Computed values

## alpha-Al₂O₃ in R3̄c, vacancy–vacancy complex (V_O–V_O), net spin 1 μB at charge +1 and 0 μB at charge 0
DD-r²SCAN results
remark: such barriers missed their lab check, and real ones can be far lower
Marcus capture barrier (electron capture at charge +1): 2.32 eV

## interstitial hydrogen in amorphous indium gallium tin oxide (In:Ga:Sn = 4:1:1), 155-atom sample no. 6, Fermi level at the conduction band minimum, against ½H2
HSE06 (relaxed in HSE06) results
remark: a learned potential made the glass; not checked against measurements; includes a lasting rearrangement of the glass
formation energy at the most stable site (charge -1, as a hydroxyl beside two trapped electrons): -0.13 eV

## etch reaction of GeH₂(OH)-GeH₃ with N(CH₃)₄⁺/OH⁻ (germanium cluster model, Ge-Ge bond breaking, aqueous), 3 further explicit waters, etchant at 1 mol/L, its parts already together, associative path
PBE0-D3(BJ)/SMD//B3LYP-D4 results
remark: this method missed its lab check; the change with temperature is unreliable; ωB97M-V's barriers for Ge and SiGe are far above those from measured etch rates
log10 of the Eyring rate per bond in s⁻¹ (80 °C, 1 mol/L of preassociated etchant): 1.5

## amorphous indium gallium zinc oxide with an atomic ratio of In:Ga:Zn = 4:1:1, O atom (bonded to 4 In; 3.96 Å from the defect) at interstitial H (charge -1; as a hydroxyl; nearest metals In at 2.6 Å, In at 2.7 Å, In at 2.7 Å, In at 2.7 Å and In at 2.7 Å)
r2SCAN results
remark: such values missed their lab check; a learned potential made the glass; the structure isn't a minimum in HSE06; it may ionize in a larger cell; metals trap two of the electrons, and in HSE06 such forms are almost never as stable as charge +1; the sign means little, as η is near 1
quadrupole coupling C_Q of ¹⁷O: 2.87 MHz
field-gradient asymmetry η: 0.92

## rock-salt MgO, N–vacancy complex (N_O–V_Mg), charge +1, spin 1, about Cs symmetry, nucleus: N with 1 O at 1.30 Å and 1 Mg at 2.17 Å, part of the defect and with the most spin
PBEsol on HSE06 geometries results
isotropic ¹⁴N hyperfine coupling a: 30.2 MHz
axial ¹⁴N hyperfine coupling b (A∥ = a + 2b): -18.1 MHz
quadrupole coupling eQVzz/h of ¹⁴N: 2.82 MHz
net spin on the atom (in its Voronoi cell): 1.283 electrons

## beta-Si₃N₄ in P6₃/m, Ge–P complex (Ge_Si–P_Si), charge 0, spin 1/2, about C1 symmetry, nucleus: N with 1 P at 1.57 Å, 1 Si at 1.72 Å and 1 Ge at 2.02 Å, 2.02 Å from the atom with the most spin
r²SCAN on HSE06 geometries results
remark: this charge is never the stable one
quadrupole coupling eQVzz/h of ¹⁴N: -2.38 MHz
net spin on the atom (in its Voronoi cell): 0.153 electrons

## reaction Mo((CH3)3CN)2(N(CH3)2)2(NH3)* → Mo((CH3)3CN)2(N(CH3)2)2(NH2)* + H* on Mo/N-terminated β-Mo2N(001)
harmonic transition-state theory on rev-vdW-DF2 results
remark: this method missed its lab check on barriers; a much lower path may exist
log10 of the backward rate constant in s⁻¹ (300 °C, per site at unit coverages): -8.3

## Zn(C₂H₅)₂ on acac-precovered Ir(111) (3.1 acac/nm²), 1.61 nm² cell, acac: acetylacetonate
optB88-vdW//rev-vdW-DF2 results
remark: the same calculation in rev-vdW-DF2 missed its lab check on clean surfaces; it may split as it lands; an adsorbed state may be short-lived; the layer has a lower arrangement that the search missed; the search may have missed a lower arrangement of the layer; the clean surface's cell may differ in width; it binds differently on the clean surface
change in adsorption energy from the clean surface (positive if weaker): 1.18 eV

## the reaction H2O* → OH* + H* on Mo(321) precovered with 3.6 N(CH3)2 per nm², 1.11 nm² cell
RPBE//rev-vdW-DF2 results
activation barrier from the adsorbed reactant: 0.45 eV
reverse activation barrier from the separately adsorbed products: 2.08 eV
energy of the transition state less that on the clean surface, both relative to the gas: 0.46 eV

## an O vacancy with added F near the interface of amorphous Al2O3 on SnO(001), 2.7 Å into the SnO from interface 1
r²SCAN+rVV10 results
remark: one site in one model; its depth differs with its charge; not checked against measurements
binding energy (positive if bound) relative to a free F atom (charge 0 before and after): 4.95 eV

## α-quartz SiO2 in P3221, Hf on Si's site next to P on Si's site, charge 0, spin 1/2, about C1 symmetry, nucleus: Si with 4 O at 1.61 to 1.62 Å, 3.04 Å from the atom with the most spin
PBEsol on HSE06 geometries results
remark: this charge is never the stable one; the isotropic part lacks core polarization
isotropic ²⁹Si hyperfine coupling a: -40.3 MHz
axial ²⁹Si hyperfine coupling b (A∥ = a + 2b): -3.20 MHz

## orthorhombic YF₃, Br at the F position (Br_F), on the 4c site with 3 Y + 8 F neighbours at a mean 2.63 Å
HSE06 results
remark: a charge may not be stable
emission width at 300 K (electron capture at charge +1): 0.71 eV

## intermediate of the gas-phase oxidative addition Rh(EtCp) + GeH4 → RhH(EtCp)(GeH3), triplet, with both the old and the new bonds
ωB97X-D3(BJ) results
Ge-H distance (bond that the reaction breaks): 1.87 Å
Ge-H Mayer bond order (bond that the reaction breaks): 0.37
Rh-Ge distance (bond that the reaction forms): 2.43 Å
Rh-Ge Mayer bond order (bond that the reaction forms): 0.74
Rh-H distance (bond that the reaction forms): 1.62 Å
Rh-H Mayer bond order (bond that the reaction forms): 0.61

## β-Ga₂O₃, Mg–Zn complex (Mg_Ga–Zn_Ga), charge -1, spin 1/2, on the Ga site with 4 O at a mean 1.84 Å and the Ga site with 6 O at a mean 2.00 Å, about C1 symmetry, nucleus: O with 1 Ga at 1.88 Å, 1 Zn at 1.99 Å and 1 Mg at 2.07 Å, with the most spin
DD-PBE0 on HSE06 geometries results
isotropic ¹⁷O hyperfine coupling a: -60.1 MHz
axial ¹⁷O hyperfine coupling b (A∥ = a + 2b): -125 MHz
quadrupole coupling eQVzz/h of ¹⁷O: -12.5 MHz
net spin on the atom (in its Voronoi cell): 0.820 electrons

## Sb-substituted InGaZnO₄ (R3m, 11.1% of the Zn sublattice, 1.4×10²¹ cm⁻³), crystal with Ga and Zn in separate layers, periodic array of neutral dopants, at the undoped r2SCAN lattice, site symmetry m, no spin-orbit coupling
HSE06 on r²SCAN geometries results
remark: not checked against measurements; another form is close in energy, and other methods may prefer it
theoretical mean energy of the Sb s level in the gap (above the valence band edge): 1.80 eV
theoretical bottom of the Sb s level in the gap (above the valence band edge): 1.73 eV
theoretical top of the Sb s level in the gap (above the valence band edge): 1.88 eV
filling of the Sb s level in the gap: 100 %
share on Sb of the Sb s level in the gap: 32 %

## [MoO(OH)₃(H₂O)](aq) + C₄H₆O₆(aq) = [MoO(C₄H₄O₆)(OH)(H₂O)₂](aq) + H₂O, ligand, in any protonation state: L-tartrate
PBE0-D3(BJ)/SMD//B3LYP-D4 with no outer waters results
remark: not checked against measurements, and ωB97M-V/SMD's mean absolute error on binding constants is 9.3 log units
log10 of the equilibrium constant at 25 °C: 3.7

## amorphous InGaZnO4 of low density (5.53 g/cm³), O atom (neighbours In at 2.04 Å (which has 4 O), In at 2.13 Å (5 O), In at 2.16 Å (6 O)), defect-free, quenched sample 7, 1 eV broadening, energy scale calibrated to ZnO's measured peak
LAK with a full core hole on r²SCAN geometries results
remark: such values missed their lab check; a learned potential made the glass
onset of the O K-edge absorption (where the cross-section reaches 0.25 Mb): 530.48 eV
centroid of the O K-edge absorption (over 528 to 548 eV): 538.31 eV
peak energy of the O K-edge absorption (1st of 6 peaks): 531.9 eV
peak energy of the O K-edge absorption (2nd of 6 peaks): 534.1 eV
peak energy of the O K-edge absorption (3rd of 6 peaks): 536.1 eV
peak energy of the O K-edge absorption (4th of 6 peaks): 539.2 eV

## otherwise H-covered Si(110), band of the antisymmetric Si-H stretch of SiH2 bonded to Cl and Si (one mode per cell) at the reacting site after the step SiH2Cl2(g) → SiH2Cl* + Cl* (at two bonded surface atoms (bare Si and bare Si)), 1.3 nm² cell
PBEsol results
remark: not checked against measurements; the product may have lower forms
infrared intensity (per cell, field normal to the surface): 0.8 km/mol

## IrSi in Pnma, I hopping between interstitial positions, at rest I takes a site of Si and pushes that atom out, in the fastest direction, along [001], under 1 bar of I2, as if the solution stayed dilute and no compound formed
r²SCAN+rVV10 + harmonic transition-state theory on rescaled r²SCAN geometries and vibrations results
remark: not checked against measurements; the lowest interstitial has a host atom off its site, which may take a high barrier to reach; the small cell strains the interstitial, raising its energy; the small cell strains the saddle, raising its energy; one saddle of the network is mostly a move of host atoms, with an assumed prefactor; a lower path may have been missed; reaching this path from the most stable site may cost more
log10 of the permeability in atoms/(m s) (100 °C): -101.6
log10 of the permeability in atoms/(m s) (400 °C): -48.7
log10 of the permeability in atoms/(m s) (800 °C): -24.1

## the reaction Ru(dmpd)2* → Ru(dmpd)* + dmpd* on Ru(0001) precovered with 0.6 dmpd per nm², 1.59 nm² cell, dmpd: 2,4-dimethylpentadienyl
harmonic transition-state theory on RPBE//rev-vdW-DF2 results
remark: the path may rise further; only an estimate, as no saddle converged; may be too fast, as any rise to the separated fragments isn't counted; the reactant is unbound in this method, so this means little
log10 of the forward rate constant in s⁻¹ (200 °C): 1.4
log10 of the forward rate constant in s⁻¹ (300 °C): 3.5
log10 of the forward rate constant in s⁻¹ (400 °C): 5.0

## amorphous In-Ga-Zn oxide (In:Ga:Zn = 3:1:2), In atom (with a share of the trapped electrons; neighbours O at 2.15, 2.17 and 2.41 Å; nearest metal Zn at 2.99 Å; 1.99 Å from the defect) at an O vacancy holding one H (charge -1; as H on metal; the missing O was bonded to 1 In and 3 Zn; nearest metals Zn at 1.7 Å, Zn at 1.9 Å, In at 2.0 Å, Zn at 2.1 Å and Zn at 3.3 Å)
HSE06 on r²SCAN geometries results
remark: such values missed their lab check, which had only other elements; a learned potential made the glass; it may ionize in a larger cell; metals trap two of the electrons, and in HSE06 such forms are almost never as stable as charge +1; the sign means little, as η is near 1
quadrupole coupling C_Q of ¹¹⁵In: 289 MHz
field-gradient asymmetry η: 0.96

## wet-etch reaction in which aqueous NH₂O⁻ breaks the Ge-Ge bond of germanium modeled as a Ge(GeH₃)₃-GeH₃ cluster, 3 further explicit waters, etchant at 1 mol/L, direct path with no adduct
ωB97M-V/SMD//B3LYP-D4 results
remark: this method missed its lab check; ωB97M-V's barriers for Ge and SiGe are far above those from measured etch rates
Gibbs energy barrier at 25 °C (largest rise from the reactants or any minimum reached first): 130.6 kJ/mol
log10 of the Eyring rate per bond in s⁻¹ (25 °C, 1 mol/L of etchant): -10.1
log10 of the second-order Eyring rate constant per bond in L mol⁻¹ s⁻¹ (25 °C, dilute limit): -10.1

## m-ZrO₂, Cl–N complex (Cl_O–N_O), charge +3, spin 1/2, on the O site with 3 Zr at a mean 2.09 Å and the O site with 3 Zr at a mean 2.09 Å, about C1 symmetry, nucleus: Zr with 7 O at 2.03 to 2.28 Å, 3.1 Å from the atom with the most spin
r²SCAN on HSE06 geometries results
remark: the isotropic part is numerically unsure by about 3 MHz; the isotropic part lacks core polarization; in a test radical the isotropic part was over 25% off the all-electron value
isotropic ⁹¹Zr hyperfine coupling a: -18.4 MHz

## HfZrO4 in Pc, La on Hf's site next to interstitial H, polar orthorhombic phase, Hf and Zr in alternate (001) planes, charge -1, spin 1/2, about C1 symmetry, nucleus: H with 1 O at 1.02 Å, 1 Hf at 2.42 Å and 1 La at 2.46 Å, part of the defect, 2.63 Å from the atom with the most spin
HSE06 results
remark: this charge is never the stable one
isotropic ¹H hyperfine coupling a: 22.8 MHz
axial ¹H hyperfine coupling b (A∥ = a + 2b): 19.4 MHz
net spin on the atom (in its Voronoi cell): 0.240 electrons
net s spin on the atom (in its PAW sphere): 0.007 electrons
net p spin on the atom (in its PAW sphere): 0.014 electrons